Calculated properties

When AuCl3 in P21/c (at 8 GPa) is calculated with vdW-DF2, the calculated smallest direct gap is 0.597 eV. When Pb2Sn2HgS5 in Cm (ε_biax = +1.5% in the (001) plane) is calculated with r2SCAN, the calculated smallest direct gap is 0.843 eV. We ran r2SCAN on Mg2AsN3 in Cmc2_1 and found that its calculated smallest direct gap is 3.433 eV. When SnH2F2 in C2/c (external pressure of 4 GPa) is calculated with DD-RSH-CAM, the calculated smallest direct gap is 8.112 eV. We ran B1WC on Li2BaGeS3Se in Cm and found that its calculated smallest direct gap is 3.003 eV. We ran N12-SX on AgCNS in C2/c (+3% strain along [100], no Poisson relaxation) and found that its calculated smallest direct gap is 3.762 eV. We ran HSE06 on Ga3Al2P4Sb in R3m (ε_biax = -2.25% in the (11-20) plane) and found that its calculated smallest direct gap is 0.586 eV. When B5Al2Sb7 in I-4m2 is calculated with HSE06, the calculated smallest direct gap is 0.444 eV. When Cu2In2S3Te in C2 (at 3 GPa) is calculated with HSE06, the calculated smallest direct gap is 1.285 eV. Measurements on SnSe2 (P-3m1) find a smallest direct gap of 1.62 eV (CdI2 type (C6), direct transition, optical absorption). When CdI2-type SnSe2 is calculated with HSE06, the calculated smallest direct gap is 1.843 eV. We ran DD-r2SCANH on Nb2Co2SiGe in P-4m2 and found that its calculated smallest direct gap is 1.760 eV. When Na3LaCl6 in R3 is calculated with LDA (VWN), the calculated smallest direct gap is 4.547 eV. We ran HSE06 on Pb2HgO2Cl2 in C2/m and found that its calculated smallest direct gap is 3.355 eV and its median photon energy of the optical transitions is 7.404 eV. We ran HSE06+D3 on C10H10Cl2CdN6O2 in P-1 (ε_biax = -1.2% in the (001) plane) and found that its calculated smallest direct gap is 3.925 eV. We ran HSE06 on In3Al2P3Sb2 in Imm2 and found that its calculated smallest direct gap is 1.158 eV. When monoclinic benzene (C6H6) is calculated with r2SCANh, the calculated smallest direct gap is 5.285 eV.